First-principles data

B3LYP predicts that orthorhombic F in Cmce (at 8 GPa) has a calculated smallest direct gap of 6.210 eV.

DFT-r2SCAN gives ZnBe2S3 in Cc a hole mass (harmonic mean over directions) of 0.482 m_e and a median energy of the optical transitions of 7.544 eV.